First-principles data

## Si0.5Ge0.5(100)-(2×1), with one Cl on each dimer atom, etch step (*Ge)2SiCl2 + Cl(g) → (*Ge)SiCl3 + *Ge• (Cl• breaking the Si-Ge back bond, from the Si side; once the site has reacted with 1 Cl2), at a site where one Si atom starts bonded to Cl at 2.03, Cl at 2.09, Ge at 2.37, Ge at 2.43 Å, 1.22 nm² cell
HSE06-D3(BJ)//r2SCAN+rVV10 results
remark: this method missed its lab check on barriers; a higher saddle may lie on the way; includes the strain of a crowded layer; one random arrangement of the alloy; semilocal DFT tends to lower or remove radicals' barriers; the path was followed in a higher electronic state; the saddle covers only a later part of the step; the saddle covers only part of the step; the saddle may be that of another motion
backward reaction barrier: 2.39 eV

## one hydrogen atom introduced into the amorphous Ta50C25N25 structure, in one cell, at the highest saddle of the easiest endless path, with nearby atoms Ta 1.74, Ta 1.75, N 1.89, Ta 2.06 Å away, without zero-point energy
PBEsol on rescaled r2SCAN geometries results
remark: not checked against measurements; for H in metallic glasses such barriers are mostly above the measured ones; a learned potential made the glass
activation energy of permeability (per atom, from H2 gas): 0.84 eV
diffusion energy barrier: 1.46 eV

## InP (indium phosphide) in #216, interstitial Li at the In core of the perfect 60° dislocation, Burgers vector 1/2⟨110⟩, line along ⟨110⟩, glide plane (111), core structure: glide set, with a 5/7 ring and a single period, one defect per 16.7 Å of line
r2SCAN meta-GGA results
remark: this method missed its lab check in Si; only the best place tried, as it's hardly bound or is repelled; includes the potential of a charged line, which depends on the cell
defect–dislocation binding energy for q = +1, positive for attraction: -0.01 eV

## As-dimer-terminated (2×2)-GaAs(100) with a single H on every dimer, etch step *Ga + *AsH + HF(g) + H2O(g) → *Ga-F + *AsH-H + H2O(g) (HF splitting its H-F bond over Ga and AsH, with H2O as the proton's relay), in-plane supercell area: 1.28 nm2
r2SCAN+rVV10 results
remark: not checked against measurements
pre-reaction coadsorption energy of both molecules, negative when bound: -0.95 eV
reaction energy at infinite separation of both reactants and products: -0.25 eV
energy of the adsorbed products relative to the separated reactants, before desorption: -0.45 eV
product desorption energy: 0.20 eV

## AlSb (aluminum antimonide) in #216, (111)[-1-12] shear loading, all other σij = 0
DFT (PBEsol) results
remark: not checked against measurements
engineering shear strain at peak shear stress: 25.8 %

## clean p(2×2)-reconstructed Si(100) surface with asymmetric (buckled) dimers after uptake of 6.8 I atoms/nm², in-plane supercell area: 1.18 nm2
r2SCAN+rVV10 results
remark: this method missed its lab check on level shifts
shift of the vacuum level from the unmodified surface, relative to the potential deep in the slab: 0.09 eV

## interstitial N2 in a-InGaZnO with In:Ga:Zn = 2:1:2
HISS results
remark: a learned potential made the glass; not checked against measurements; a lower hop is often missed; one hop doesn't show how mobile it is
standard deviation across sites next to voids of the minimum single-jump diffusion barrier of N2 (q = 0): 0.73 eV

## one adsorbed Au atom on a (111)-oriented Cu substrate compressed by 1.5% along both in-plane directions
DFT (PBEsol) results
remark: the same calculation in r2SCAN+rVV10 missed its lab check on metal adatoms
Eb of the adatom relative to the free atom (negative = bound): -3.271 eV